Computed values

Formula; Space group; System; Theory; Remark; E_f [eV per atom]
orthorhombic SbAsS2F2; Pmn21, #31; -; SevenNet-l3i5+D3(BJ) (machine-learned potential); doubtful: it relaxed to a cell whose proportions differ from the given one's by over 8%; -1.11
CsSnI3; I4/mcm; -; LDA; -; -1.27
orthorhombic Ca4NPTe; Cmcm, #63; -; LDA; -; -1.37
TaRuAs; F-43m; -; PET-OMAD-S (machine-learned potential); -; -0.39
cubic VMo intermetallic; Pm-3m, #221; superlattice period 1 + 1; OFR2; -; -0.13
orthorhombic La4Pt2Zn3Ag3 intermetallic; Fmm2, #42; -; PET-OMAD-S (machine-learned potential); doubtful: it relaxed to a cell whose proportions differ from the given one's by over 8%; -0.60
CsRbLi4Sb2; Pmm2; -; LDA; -; -0.65
Cd5MgS4Te2; Pmm2; -; r²SCAN; -; -0.82